Ga2Rh3S2 (R-3m); DFT (r2SCAN); elastic stiffness constant C33: 188.1 GPa; elastic stiffness constant C44: 57.88 GPa; ν_H: 0.286; polycrystalline longitudinal sound velocity: 5.205 km s⁻¹; shear sound speed (polycrystalline): 2.851 km s⁻¹; Debye temperature Θ_D from the average sound velocity: 376.0 K
Rb5CuSb2 (R-3m); DFT (PBEsol); elastic stiffness constant C33: 40.07 GPa; elastic stiffness constant C44: 2.01 GPa; ν_H: 0.349; polycrystalline longitudinal sound velocity: 2.375 km s⁻¹; shear sound speed (polycrystalline): 1.144 km s⁻¹; Debye temperature Θ_D from the average sound velocity: 113.1 K